First-principles data

Compound	Space group	Functional	Theoretical band gap E_g [eV]
C3Y4	I-43d, no. 220	HISS	1.5